Simulation summary

At the HSE level, substitutional Cl on the O site in the TiN(001)/m-ZrO2(010)/TiN(001) MIM stack, O-rich by 5.5 per nm² (2.1 angstrom from the electrode's outer atomic plane at interface no. 1, bonding partners 1 Ti and 2 Zr, 9.2×10¹³ per square centimetre) (remark: one site in one model) shows a number of Bader electrons that the electrode gains from the defect of 0.40 and a Bader charge of the Cl atom of -0.69 e.